DFT results

HZO in Pc, no. 7, Sc_Hf-Ta_Hf, polar orthorhombic phase, Hf and Zr in alternate (001) planes, charge +1, spin 1/2, about C1 symmetry, nucleus: O with 2 Zr at 2.04 to 2.15 Å and 1 Hf at 2.15 Å, 2.76 Å from the atom with the most spin by DD-PBE0 on HSE06 geometries => isotropic ¹⁷O hyperfine coupling a -4.84 MHz, axial ¹⁷O hyperfine coupling b (A∥ = a + 2b) -4.64 MHz, quadrupole coupling eQVzz/h of ¹⁷O 2.14 MHz, net spin on the atom (in its Voronoi cell) 0.025 electrons
OH adsorbed on Mo(110) precovered with 1.1 PhMe per nm², A = 1.75 nm² by optB88-vdW//rev-vdW-DF2 (remark: the same calculation in rev-vdW-DF2 missed its lab check on clean surfaces; the clean surface's cell may differ in width) => change in adsorption energy from the clean surface (positive if weaker) 0.06 eV
aqueous oxidation of the Ge-Ge bond of Ge(OGeH3)2(GeH3)-GeH3 (a cluster model of germanium under its native oxide) by HO2⁻, multistep oxidation in 1 M etchant with 3 extra explicit solvent waters by r2SCAN-D4/SMD//B3LYP-D4 (remark: this method missed its lab check; ωB97M-V's barriers for Ge and SiGe are far above those from measured etch rates) => Gibbs energy barrier at 25 °C (largest rise from the reactants or any minimum reached first) 28.5 kJ/mol, log10 of the Eyring rate per bond in s⁻¹ (25 °C, 1 mol/L of etchant) 7.8
reaction Ir(hfac)(CO)2* → Ir(CO)2* + hfac* on Ir(111) precovered with 4.3 C2H5 per nm², 1.61 nm² cell, hfac: hexafluoroacetylacetonate by optB88-vdW//rev-vdW-DF2 (remark: the same calculation in rev-vdW-DF2 missed its lab check on clean surfaces' barriers; the barrier may be too high, as the path starts above the reactants' lowest state; any barrier to entering the layer is left out) => energy of the transition state relative to the gas-phase reactant 0.26 eV
cubic diamond (carbon), Bi_C-Vac_C, most stable configuration on the diffusion path by HSE06 (remark: depends on the cell's size; the same calculation in r2SCAN missed its lab check) => lowest principal value of the elastic dipole (positive if it expands the crystal) (charge -1, Fermi level at the valence band top) 7.2 eV, middle principal value of the elastic dipole (positive if it expands the crystal) (charge -1, Fermi level at the valence band top) 56.7 eV, highest principal value of the elastic dipole (positive if it expands the crystal) (charge -1, Fermi level at the valence band top) 56.7 eV
4H-silicon carbide, N_C-Vac_C, h and k C sites, moment 0 μB for q = +3 and 1 μB for q = +2, metastable structure for q = +2 by HISS + one-dimensional multiphonon theory with HSE06 coupling (remark: the pair isn't bound at some charges; the repulsion is overstated; such values missed their lab check badly, and real capture can be far faster) => direct multiphonon capture cross-section at 300 K (hole capture at charge +2) 1.7e-22 cm²
Hhfac adsorbed on Al/Cu-terminated θ-CuAl2(101), Hhfac: hexafluoroacetylacetone (enol) by r2SCAN+rVV10//rev-vdW-DF2 (remark: the same calculation in rev-vdW-DF2 missed its lab check on binding energies) => harmonic free energy of adsorption at 10 Pa (200 °C) -0.88 eV, harmonic free energy of adsorption at 10 Pa (300 °C) -0.59 eV, harmonic free energy of adsorption at 10 Pa (400 °C) -0.30 eV
reaction SnCl2 + CH3C(O)OH → Sn(CH3C(O)O)Cl + HCl in the gas phase by ωB97X-D3(BJ) => reaction entropy at 298 K and 1 bar -28.1 J/(mol K), zero-point contribution to the reaction enthalpy -12.1 kJ/mol